Task: estimate the DFT-PBEsol result for VPbS2 in P63/mmc, hexagonal (under biaxial strain of -3% in the (11-20) plane, other dimensions fixed) (remark: doubtful).
Answer: DOS near EF (about ±0.2 eV) 0.286 states/eV per atom

Task: estimate the DFT-PBEsol result for Y3Sc3FeSb2 in Amm2, orthorhombic.
Answer: E_form -0.62 eV per atom